Ge$_{3}$S$_{2}$BrCl in Cm, No. 8 / PBEsol / lowest optical phonon at the zone centre (negative if imaginary) 36.14 cm⁻¹
Ca$_{2}$Au$_{3}$ in P$\bar{3}$m1, No. 164 / HSE06 / energy of formation -0.55 eV per atom
Ca2GaSn in Amm2 / r2SCAN / energy of formation -0.68 eV per atom
B$_{4}$P$_{2}$AsSb in P$\bar{4}$m2, No. 115, uniaxial ε_[001] = -4.5%, ε$_{⊥}$ = 0 / TM / energy relative to the unstrained cell 24.91 meV/atom / uniaxial stress, positive in tension -13.30 GPa